Simulation summary

Task: estimate the HSE06 on r²SCAN+rVV10 geometries result for polar orthorhombic (Pca21) Hf0.5Zr0.5O2 with Ga on 12.5% of the cation sites and Nb on 12.5% of the cation sites (stress-free, one quasi-random Hf12Zr12Ga4Nb4O64 cell, uniform polarization reversal with the polar and spacer layers swapping roles) (remark: not checked against measurements; may be too low, as this method's own top may lie elsewhere; another path to the same state is lower).
Answer: energy barrier to polarisation reversal, ΔE$_{b}$ 2.3 meV per formula unit